First-principles data

| Crystal | Functional | Unrelaxed interfacial cleavage energy [J/m2] | Equilibrium interlayer distance d_eq [Å] | WF of the contact [eV] | Vacuum-level shift ΔE_vac upon sheet adsorption [eV] |
|---|---|---|---|---|---|
| TiN(100)/monolayer arsenene contact | r2SCAN+rVV10 | 0.855 | 2.80 | 2.87 | 0.946 |
| Pt(110)/monolayer WSi2N4 contact | r2SCAN+rVV10 | 0.753 | 2.38 | 5.35 | -1.45 |
| monolayer phosphorene on TiS2 | r2SCAN+rVV10 | 0.323 | 3.25 | 5.89 | -0.649 |
| Bi(0001)/monolayer PtTe2 contact | r2SCAN+rVV10 | 0.359 | 3.10 | 4.16 | 0.169 |